Calculated properties

chalcopyrite CuInS2 in I-42d, No. 122, (110) surface plane, 3.9-Å-thick slab; DFT-PBEsol; mean distance to the nearest neighbour: 2.287 Å; distance between the film's outermost nuclei: 2.497 Å; shortest distance between two atoms: 2.195 Å
CdTeMoO6 in P-421m, No. 113, two-dimensional (2D) nanosheet, 2 monolayers; rev-vdW-DF2 (remark: doubtful: the result may have an error that comes from the set-up or the analysis); mean electron mass: 1.44 m_e
Pd4S in P-421c, No. 114, (100) surface plane, 10.2-Å-thick slab; DFT-PBEsol; surface energy: 1.69 J/m2
HfZr3O8 in Amm2, No. 38; DFT-PBEsol; mean electronic relative permittivity: 5.481; long-wavelength refractive index (mean over directions): 2.341
SnSi5 in I-4m2; PET-MAD-S 1.6 (machine-learned potential); elastic constant C44: 56.88 GPa
HfMoS3Te in P3m1, No. 156, neutral Te vacancy defect (Vac_Te), supercell size: 24 atoms; DFT-PBE (remark: doubtful); density of states within about 0.4 eV of the Fermi level: 0.395 states/eV per atom
wurtzite ZnSe, (11-20) surface plane, 8.1-Å-thick slab; DFT-PBEsol; ionization energy: 6.01 eV; vs measured: ZnSe (F-43m): ionisation energy = 6.82 eV (vacuum-cleaved surface)
Ta2O5 in Pmmn, (010) surface, 13.1 Å film; DFT-PBE; electron affinity: 4.57 eV; vs measured: Ta2O5 (phase not stated): electron affinity = 3.3 eV